Pt3ZrSSe7 [P3m1] (on the lattice of TiPt3SSe7) was studied in PBE+D3(BJ), where its calculated band gap equals 0.00 eV. Sc2TaBiN4 [P-6m2] was studied in WC, where its calculated band gap equals 0.00 eV.